Computed values

monoclinic HfO2 in P21/c, Si on Hf's site next to Si on Hf's site, charge -1, spin 1/2, about C1 symmetry | DD-PBE0 on HSE06 geometries (remark: this charge is never the stable one) | total net spin on hafnium atoms: 0.03 electrons | total net spin on oxygen atoms: 0.36 electrons | total net spin on silicon atoms: 0.61 electrons